schafarzikite-type ZnSb2O4 was studied in DFT (r2SCAN), where its mass density equals 5.69 g/cm³, its E_compound − E_competing phases equals -8 meV per atom and its E_coh per atom equals 4.04 eV atom⁻¹.
Within r2SCAN+rVV10, orthorhombic NaBP2O7 (space group Aem2) is found to have a mass density of 2.26 g/cm³, an E_compound − E_competing phases of 50 meV per atom and an E_coh per atom of 5.57 eV atom⁻¹.
Within DFT (r2SCAN), orthorhombic Mo2RuB2 (space group Immm) is found to have a mass density of 9.40 g/cm³, an E_compound − E_competing phases of 42 meV per atom, an E_coh per atom of 6.37 eV atom⁻¹ and a DOS(EF) of 0.42 per eV per atom.
orthorhombic Na3Al2As3 (space group Pmmn) was studied in DFT (r2SCAN), where its mass density equals 3.25 g/cm³, its E_compound − E_competing phases equals 24 meV per atom and its E_coh per atom equals 3.01 eV atom⁻¹.
Within DFT (r2SCAN), ZnPt(CN)4 (space group P42/mcm) is found to have a mass density of 3.14 g/cm³, an E_compound − E_competing phases of 225 meV per atom and an E_coh per atom of 5.58 eV atom⁻¹.
Within DFT (r2SCAN), WReP (space group Pnma) is found to have a mass density of 15.81 g/cm³, an E_compound − E_competing phases of 187 meV per atom, an E_coh per atom of 6.41 eV atom⁻¹ and a DOS(EF) of 0.46 per eV per atom.
Lu3Ni4Ir2B3 (space group C2) was studied in DFT (r2SCAN), where its mass density equals 11.98 g/cm³, its E_coh per atom equals 6.04 eV atom⁻¹ and its DOS(EF) equals 0.26 per eV per atom.
Within rev-vdW-DF2, trigonal LuRhCl6 (space group P312) is found to have a mass density of 4.07 g/cm³ and an E_compound − E_competing phases of 27 meV per atom.